Calculated properties

IrNiCuAl₂Ga (I4mm, #107) / SevenNet-0 (machine-learned potential) (remark: doubtful: it relaxed to a cell whose proportions differ from the given one's by over 8%) / maximum phonon frequency at Γ (simulation cell): 322.5 1/cm / mixing enthalpy with respect to P4mm IrNiCuAl₃ and P4mm IrNiCuGa₃: 19.96 meV/atom